Calculated properties

low-density a-InGaZnO4 model with ρ = 4.75 g·cm⁻³, In atom (with a share of the trapped electrons; neighbours O at 2.13, 2.15, 2.19, 2.22 and 2.46 Å; nearest metal Ga at 2.62 Å; 3.14 Å from the defect) at interstitial H (charge -1; as a hydroxyl; nearest metals Ga at 2.4 Å, Zn at 2.5 Å, In at 2.5 Å, Zn at 3.0 Å and In at 3.0 Å) | LAK on r2SCAN geometries (remark: such values missed their lab check, which had only other elements; a learned potential made the glass; it may ionize in a larger cell; metals trap two of the electrons, and in HSE06 such forms are almost never as stable as charge +1) | C_Q(¹¹⁵In) -159 MHz | electric field gradient asymmetry parameter 0.64